{"compound": "RuMoSi2", "space_group": "Pmm2", "method": "LAK", "D(E) averaged from about 0.4 eV below to about 0.4 eV above EF [states/eV per atom]": 0.358}
{"compound": "ordered Ta0.8Nb0.2C", "space_group": "R-3m", "system": "boron substitutional on carbon (site 2 of 3), 6.67% B-doped", "method": "SCAN", "D(E) averaged from about 0.4 eV below to about 0.4 eV above EF [states/eV per atom]": 0.312}
{"compound": "VZr3C4", "space_group": "Pm-3m", "system": "molybdenum substitutional on vanadium, 1 out of 4", "method": "r²SCAN", "D(E) averaged from about 0.4 eV below to about 0.4 eV above EF [states/eV per atom]": 0.357}
{"compound": "ordered Sn0.1Ge0.9", "space_group": "R3m", "system": "indium substitutional on tin, 1 out of 4", "method": "vdW-DF-cx", "D(E) averaged from about 0.4 eV below to about 0.4 eV above EF [states/eV per atom]": 0.078}
{"compound": "WC-type tantalum arsenide", "method": "GGA-PBE", "D(E) averaged from about 0.4 eV below to about 0.4 eV above EF [states/eV per atom]": 0.170}
{"compound": "Co4NbTi", "space_group": "F-43m", "system": "tin substitutional on niobium, 1 out of 4", "method": "GGA-PBEsol", "D(E) averaged from about 0.4 eV below to about 0.4 eV above EF [states/eV per atom]": 1.426, "spin polarisation near the Fermi level [%]": -12.13, "largest atomic spin magnetic moment [μ_B]": 0.357}
{"compound": "NbTiCN", "space_group": "R3m", "method": "r²SCAN", "D(E) averaged from about 0.4 eV below to about 0.4 eV above EF [states/eV per atom]": 0.323}
{"compound": "hexagonal pentatitanium trisilicide", "system": "germanium substitutional on silicon, 8.33% Ge-doped", "method": "GGA-PBEsol", "D(E) averaged from about 0.4 eV below to about 0.4 eV above EF [states/eV per atom]": 0.690}
{"compound": "LiMgZnMn3O8", "space_group": "R3m", "method": "GGA-PBEsol", "D(E) averaged from about 0.4 eV below to about 0.4 eV above EF [states/eV per atom]": 0.233, "spin polarisation near the Fermi level [%]": -84.79, "largest atomic spin magnetic moment [μ_B]": 2.489}
{"compound": "α-silver difluoride", "space_group": "Pbca", "method": "PBE+D3", "D(E) averaged from about 0.4 eV below to about 0.4 eV above EF [states/eV per atom]": 0.595}
{"compound": "GeSi2C2Sn", "space_group": "P3m1", "method": "DFT-LDA", "remark": "doubtful", "D(E) averaged from about 0.4 eV below to about 0.4 eV above EF [states/eV per atom]": 0.118}
{"compound": "MoNbS4", "space_group": "P-6m2", "system": "neutral oxygen interstitial, biaxial ε∥ = +3% on (0001), 24 atoms/cell", "method": "r²SCAN", "D(E) averaged from about 0.4 eV below to about 0.4 eV above EF [states/eV per atom]": 0.281}